{"formula": "the D023 Al3Zr(114) / 7 atomic planes of N-terminated rock-salt TiN(111) / D023 Al3Zr(114) junction", "case": "listed from the bottom up, matched at 1:8:1 surface cells, strained by up to 3.6%, close-packed rows parallel, the two leads aligned", "xc": "r2SCAN meta-GGA", "remark": "this method missed its lab check; an idealized interface", "W_adh of the upper Al3Zr on TiN [J m⁻²]": 4.16}
{"formula": "α-cristobalite SiO2(101) with 4.9 single silanols per nm²", "case": "reaction O-SiMe3* + NH2 → O-SiMe2(CH2)* + NH3 (hydrogen abstraction by a radical; following O-H* + SiMe3(NMe2) → O-SiMe3* + HNMe2; the grafted Si is bonded to one O of the surface), 1.63 nm² cell", "xc": "transition-state theory on ωB97M-V//r2SCAN+rVV10", "remark": "not checked against measurements; depends on whether the radical takes a hydrogen bond", "log10(rate/s⁻¹) per free site from the gas at 1 Torr, 100 °C": -1.9, "log10(rate/s⁻¹) per free site from the gas at 1 Torr, 200 °C": -0.8, "log10(rate/s⁻¹) per free site from the gas at 1 Torr, 300 °C": -0.1, "log10(rate/s⁻¹) per free site from the gas at 1 Torr, 400 °C": 0.5, "lg(k/s⁻¹), adsorbed state → TS, at 100 °C": 3.7, "lg(k/s⁻¹), adsorbed state → TS, at 200 °C": 5.7}
{"formula": "gaseous MoO2I", "xc": "ωB97X-D3(BJ)", "dipole moment [D]": 2.28}
{"formula": "hafnium dioxide", "sg": "P21/c, #14", "case": "baddeleyite lattice, a < b < c, β = 100°, stretched along [101], other σij = 0", "xc": "r2SCAN meta-GGA", "ε_trans along [010] at ε_axial = +6.2% [%]": -2.1, "ε_trans along [010] at ε_axial = +7.5% [%]": -2.6}